β-Si3N4(0001) with NH2 and NH coverages of 6.0 and 6.0 nm⁻², band of the rock of NH2 bonded to two Si (one mode per cell) at the reacting site after the step N-MoF5* + N2H4 → N-MoF4(NHNH2)* + HF (earlier: MoF6 binds at N-H and loses F as HF; one surface proton had also moved), 1.5 nm² cell by r2SCAN+rVV10 (remark: not checked against measurements; the product may have lower forms; less sure, as it couples to atoms that were held) -> IR intensity per cell with the field normal to the surface 14 km/mol
the reaction Si3H8* → SiH3SiH2* + SiH3* on Ni/Si-terminated NiSi(111) precovered with 6.9 Cl per nm², 1.16 nm² cell by r2SCAN+rVV10//rev-vdW-DF2 (remark: the same calculation in rev-vdW-DF2 missed its lab check on clean surfaces' barriers; it binds differently on the clean surface) -> transition-state energy relative to that on the clean surface, both referenced to the gas phase 1.65 eV
the reaction 5 MoOCl4(g) + 32 SiHCl3(g) → Mo5Si3(s) + 29 SiCl4(g) + 11 H2(g) + 5 H2O(g) by rev-vdW-DF2 (remark: this method missed its lab check, putting depositions too far uphill) -> electronic energy change of the reaction, ΔE -13.80 eV, Gibbs free energy of reaction at 200 °C and 1 bar partial pressure of each gas -15.32 eV, Gibbs free energy of reaction at 300 °C and 1 bar partial pressure of each gas -15.69 eV, Gibbs free energy of reaction at 400 °C and 1 bar partial pressure of each gas -16.05 eV
amorphous indium gallium zinc oxide with an atomic ratio of In:Ga:Zn = 4:2:3, Zn atom (neighbours O at 1.91, 1.97 and 2.14 Å; H at 1.64 Å; nearest metal In at 3.03 Å; 1.64 Å from the defect) at an O vacancy holding one H (charge -1; as H on metal; the missing O was bonded to 1 In, 1 Ga and 2 Zn; nearest metals Zn at 1.6 Å, Ga at 1.7 Å, Zn at 2.0 Å, In at 2.6 Å and Zn at 3.2 Å) by LAK on r2SCAN geometries (remark: such values missed their lab check; a learned potential made the glass; it may ionize in a larger cell; metals trap two of the electrons, and in HSE06 such forms are almost never as stable as charge +1) -> ⁶⁷Zn quadrupolar coupling constant C_Q 24.1 MHz, ηQ 0.75
am-SiO2 with 4.1 F per nm² of surface, etch step (*O)2SiF2 + Cl2(g) → (*O)SiClF2 + *OCl (Cl2 breaking the Si-O back bond; once the site has reacted with 1 HF), at a site where one Si atom starts bonded to F at 1.56, F at 1.57, O at 1.60, O at 1.60 Å, 1.45 nm² cell by rev-vdW-DF2//r2SCAN+rVV10 (remark: r2SCAN+rVV10 missed its lab check on barriers; a lower path may exist; one patch of a glass that a learned potential made; one site of one small amorphous model; the surface is metastable, as it has a lower form) -> intrinsic activation energy (relative to the adsorbed reactant) 3.01 eV, energy of the TS referenced to the separated reactants 2.76 eV, reverse activation barrier, Ea,rev 1.45 eV, max_(i<j) (Ej − Ei) along the reaction path 3.01 eV
cubic scandium(III) oxide, He_{i}, in the lowest form on its migration path by DFT (r2SCAN) (remark: not checked against measurements) -> relaxation volume ΔV_rel of the 0 charge state 2.6 Å³
pristine (001) surface of β-Mo2N, ordered monolayer of the amine C4H11N (R-NH2 → RNH2*, R = butyl), 5.54 molecules per nm², 1 per cell by r2SCAN+rVV10 on rev-vdW-DF2 geometries (remark: not checked against measurements; r2SCAN+rVV10's magnetism here may be an artefact) -> WF of the uncoated surface 3.81 eV
2H-tungsten(IV) sulfide, C_{S}, net spin 0 μB at charge 0 and 1 μB at charge -1 by DFT (r2SCAN) (remark: from an extrapolated curve; such barriers missed their lab check, and real ones can be far lower) -> ΔEb for electron capture, q = 0 (classical, from potential energy curves along the configuration coordinate) 1.03 eV
substitutional P–V_Ni pair diffusion along the Σ3 (112)[1-10] symmetric tilt grain boundary in CsCl-type NiAl by DFT (r2SCAN) (remark: not checked against measurements) -> segregation energy relative to the same defect in bulk NiAl (negative = favourable) -1.22 eV
hydrogen-terminated Ge(110) surface, neutral Se atom on Ge's site, 1.36 nm² cell by r2SCAN+rVV10 (remark: this method missed its lab check; includes a rearrangement of the surface) -> 6th-to-2nd-layer segregation energy, negative when segregation is favoured -0.46 eV
HfO2 (hafnium dioxide) [Pca2_1, #29], (F_{O}–N_{O}) defect complex, charge -1, spin 1/2, on the O site with 3 Hf at a mean 2.10 Å and the O site with 4 Hf at a mean 2.18 Å, about C1 symmetry, nucleus: Hf with 7 O at 2.04 to 2.24 Å, 3.37 Å from the atom with the most spin by r2SCAN on HSE06 geometries (remark: hardly checked against measurements for such a metal; this charge is never the stable one; the electron may be partly the host's own; the orbital term is left out, and may be large; the isotropic part lacks core polarization) -> isotropic component of the ¹⁷⁷Hf hyperfine tensor 29.0 MHz, dipolar ¹⁷⁷Hf hyperfine coupling constant T (A∥ = a_iso + 2T) -0.89 MHz
Mg atom inserted into amorphous La2O3, charge +2, Fermi level at mid-gap, mean over cells' lowest sites by HSE06 on r2SCAN geometries (remark: not checked against measurements; a learned potential made the glass; the glass settled further in some cells; this method may prefer other sites) -> solution energy relative to a free magnesium atom -5.38 eV
a regular Si-O bond near the interface of SiO2 on Si0.5Ge0.5(001) strained to Si, 0.8 Å into the amorphous SiO2 from interface 1, total charge 0, reaction: Si-O + HF → Si-F + H-O by hybrid DFT (HSE06) (remark: one path at one site in one model; an end point may not be fully relaxed; not checked against measurements) -> barrier for the forward reaction 1.68 eV, reverse energy barrier 0.38 eV, energy difference between final and initial states, E_f − Ei 1.30 eV
the aqueous cleavage of the Si-O bond of Si(NH2)3-OSiH3 (a cluster model of silicon oxynitride) by H2F3⁻, 3 further explicit waters, etchant at 1 mol/L, associative path by r2SCAN-D4/SMD//B3LYP-D4 (remark: this method missed its lab check; probably overstates the barrier, as another protonated group would leave first) -> Δ‡G at 25 °C (greatest increase from the reactants or any preceding local minimum, counting those off the path) 86.0 kJ mol⁻¹, common logarithm of the transition-state theory (TST) rate per bond per second in 1 molar etchant at 25 °C -2.3
SiH3SiH2SiH2 adsorbed on Si-terminated IrSi(011) (axes b < a < c) precovered with 4.4 PF3 per nm², 1.57 nm² cell by rev-vdW-DF2 -> shortest Si–Ir bond length between adsorbate and surface 2.37 Å, shortest Si_ads–Si_surf distance 2.57 Å, shortest H–Si bond length between adsorbate and surface 1.73 Å, longest silicon-hydrogen bond length in the adsorbate 1.60 Å, r_max(Si–Si), adsorbate-internal bonds 2.63 Å
interstitial Si near the interface of SiO2 on Si(001) (model 3), 5.4 Å into the Si from interface 1, bonded to 4 Si at charge +2, bonded to 4 Si at charge -1 by hybrid DFT (HSE06) (remark: one site in one model; one charge is only metastable; the defect moves or rebonds away from this site; this method missed its lab check) -> optical (vertical) transition level ε_opt(-1→0) above the valence band edge of Si 1.13 eV, lattice relaxation energy following the vertical -1 → 0 transition 0.11 eV, ΔQ (0/-1) 1.9 amu^½ Å
reactant adduct in the vapor-phase protolysis step RuF5 + HCl → RuClF4 + HF, quartet by ωB97X-D3(BJ) -> d(H–F) for the bond formed by the reaction 2.45 Å, bond order (Mayer) of the H–F bond formed on going from reactants to products 0.00
bare MgO(100) surface, C atom (bonded to H, O and 2 C; one of 4 alike) of intact adsorbed Ti(OiPr)4, coverage 0.57 per nm² by r2SCAN+rVV10 -> interatomic distance between bonded C and H atoms 1.10 Å, interatomic distance between bonded C and O atoms 1.42 Å, length of the C–C bond 1.52 Å, vertical distance above the highest heavy atom of the adsorbate-free surface 3.1 Å
clean (111) facet of bixbyite-structured In2O3, I atom (bonded to 2 In of the surface) of reacted SiH2I2 (split into H2ISi (on O) and I (on In)), coverage 0.56 per nm² by r2SCAN on r2SCAN+rVV10 geometries (remark: other products may be lower) -> ground-state q_Bader(I) -0.52 e, QTAIM charge of I in the presence of the core hole, including the hole's charge 0.09 e, Bader electrons gained by the adsorbate upon core-hole creation (overestimates the charge transfer) 0.36
amorphous indium gallium zinc oxide with an atomic ratio of In:Ga:Zn = 2:3:1, O atom (neighbours Ga at 1.93 Å (which has 4 O), In at 2.22 Å (6 O), Zn at 2.22 Å (4 O), In at 2.34 Å (6 O); 3.91 Å from the defect) at an O vacancy (charge +2; the missing O was bonded to 1 In and 2 Ga; nearest metals In at 1.9 Å, Ga at 2.5 Å, Ga at 2.6 Å, Ga at 3.0 Å and Ga at 3.3 Å), 1 eV broadening, energy scale calibrated to ZnO's measured peak by r2SCAN with half a core hole (remark: not checked against measurements; a learned potential made the glass) -> oxygen K-edge photoabsorption cross section at peak 1 of 2 1.10 Mb, σ_abs at O K-edge peak 2 of 2 1.17 Mb
ordered Hf0.5Zr0.5O2 [Pc, #7], (F_{O}–La_{Hf}) defect complex, polar orthorhombic phase, Hf and Zr in alternate (001) planes, charge +1, spin 1/2, on the O site with 1 Hf and 2 Zr at a mean 2.11 Å, about C1 symmetry, nucleus: O with 1 O at 2.07 Å, 2 Hf at 2.20 to 2.25 Å and 2 Zr at 2.21 to 2.35 Å, 2.07 Å from the atom with the most spin by r2SCAN on HSE06 geometries (remark: a lower, rearranged state exists; in a test radical the isotropic part was over 25% off the all-electron value) -> isotropic ¹⁷O hyperfine constant A_iso -86.5 MHz, anisotropic part b of the ¹⁷O hyperfine interaction (A∥ = a_iso + 2b) -63.9 MHz
In-Zn-O in the amorphous phase (In:Zn at. ratio 2:1), In atom (neighbours O at 2.06, 2.12, 2.16, 2.29 and 2.38 Å; H at 1.87 Å; nearest metal In at 3.23 Å; 1.87 Å from the defect) at an O vacancy holding one H (charge +1; as H on metal; the missing O was bonded to 4 In; nearest metals In at 1.9 Å, In at 2.1 Å, In at 2.4 Å, In at 2.6 Å and In at 3.3 Å) by LAK on r2SCAN geometries (remark: such values missed their lab check, which had only other elements; a learned potential made the glass) -> ¹¹⁵In C_Q -217 MHz, ηQ 0.41
amorphous indium gallium zinc oxide with an atomic ratio of In:Ga:Zn = 3:2:1, O atom (bonded to 4 In; 3.00 Å from the defect) at an O vacancy (charge +2; the missing O was bonded to 3 In and 1 Ga; nearest metals In at 2.3 Å, In at 2.4 Å, Ga at 2.4 Å, In at 2.5 Å and Ga at 3.7 Å) by DFT (r2SCAN) (remark: not checked against measurements; a learned potential made the glass; without the cell's charged background, about 0.2 eV higher per unit of positive charge; with the core hole its sign may differ) -> ΔEB(O 1s, initial state) with respect to the pristine-film O average 0.31 eV, initial-state ΔBE(O 1s) vs. the same atom without the defect 0.37 eV
Mo (molybdenum) [Im-3m, #229], (100) cleavage through a layer of substitutional Au on Mo sites, 2.52 Au per nm² or 1 per 4 primitive cells of the plane, neutral cell, cut between atomic planes 1.58 Å apart, with Au on the relaxed surface after cleaving by DFT (r2SCAN) (remark: r2SCAN probably overstates the clean faces' magnetism) -> Bader charge on Au -0.90 e, nearest Au–Mo separation 2.771 Å, vertical position of Au with respect to the outermost host atom (positive outward) 0.25 Å
Al(CH3CH(CH2)CH3)2(EtCp) adsorbed on Al-terminated Ni2Al3(10-11) by optB88-vdW//rev-vdW-DF2 (remark: the same calculation in rev-vdW-DF2 missed its lab check on binding energies; an adsorbate's ring lies on the surface, and has nearly left its metal) -> Gibbs adsorption energy within the harmonic approximation at 200 °C and 10 Pa -0.77 eV, Gibbs adsorption energy within the harmonic approximation at 300 °C and 10 Pa -0.45 eV, Gibbs adsorption energy within the harmonic approximation at 400 °C and 10 Pa -0.12 eV
monoclinic zirconium oxide [P2_1/c, #14], (Cl_{O}–Ga_{Zr}) defect complex, charge -1, spin 1/2, on the O site with 3 Zr at a mean 2.09 Å, about C1 symmetry, nucleus: Zr with 7 O at 2.03 to 2.32 Å, 3.97 Å from the atom with the most spin by DD-PBE0 on HSE06 geometries (remark: hardly checked against measurements for such a metal; this charge is never the stable one; the orbital term is left out, and may be large; the isotropic part lacks core polarization) -> ⁹¹Zr dipolar hyperfine term T (A∥ = a_iso + 2T) 0.81 MHz
Mg solute at the hcp Ru Σ7 (0001) twist grain boundary, substituting on the most open Ru site, one solute atom per 1.33 nm² by DFT (r2SCAN) (remark: this method missed its lab check) -> dopant or impurity segregation energy, bulk Ru substitutional site as zero (negative if trapped) -0.71 eV
the reaction Ti(N(CH3)2)4* → Ti(N(CH3)2)3* + N(CH3)2* on Si-terminated C54-TiSi2(111) precovered with 7.7 CH3 per nm², 1.82 nm² cell by RPBE//rev-vdW-DF2 (remark: the surface itself rearranges; the barrier may be too high, as the path starts above the reactants' lowest state; the layer rearranges into a higher form than its reference, and a lower one may exist; the reactant is unbound in this method, so this means little) -> intrinsic activation energy of the surface step, from the adsorbed reactant 3.70 eV
clean α-Al2O3(0001), I atom (bonded to Ti, and to Al of the surface; I-Ti 3.14 Å, I-surface Al 2.61 Å; one of 2 alike) of intact adsorbed TiI4, coverage 0.73 per nm² by HSE06 ΔSCF on r2SCAN+rVV10 geometries (remark: not checked against measurements; partly dissociated, with a bond stretched by over 18%; at best metastable, as a reacted form is lower) -> core-level I 3d5/2 binding-energy shift (relative to I bonded to Ti in gaseous titanium tetraiodide) -1.69 eV
In-Zn-O in the amorphous phase (In:Zn at. ratio 1:5), Zn atom (bonded to 4 O at 1.92 to 2.08 Å), defect-free, quenched sample 3 by r2SCAN with semicore states (remark: such values missed their lab check; a learned potential made the glass) -> ⁶⁷Zn quadrupolar coupling constant C_Q 21.7 MHz
a shorted capacitor of polar (Pca21) Hf0.5Zr0.5O2 (111) between Pt(111) electrodes, 6 cation planes thick, ordered alloy, fcc Pt strained to fit the film, abrupt single-domain model, polarization counted from cubic fluorite, with 1/2 H added for each outermost cation at its top interface, polarized toward the top interface by r2SCAN+rVV10 (remark: not checked against measurements; an electrode reconstructed) -> out-of-plane electric field E_film (negative if opposed to the polarization P) -1.6 MV/cm
β-gallia, (Hf_{Ga}–V_{Ga}) defect complex, on the Ga site with 4 O neighbours at a mean 1.84 Å and the Ga site with 4 O neighbours at a mean 1.84 Å, net spin 2 μB at charge +2 and 1 μB at charge +1 by HISS (remark: one charge is never the lowest (negative U); the pair isn't bound at some charges; such values missed their lab check) -> Franck–Condon energy EFC in final charge state +2, from the ground-state geometry of initial charge state +1 1.72 eV, Franck–Condon energy EFC in final charge state +1, from the ground-state geometry of initial charge state +2 2.75 eV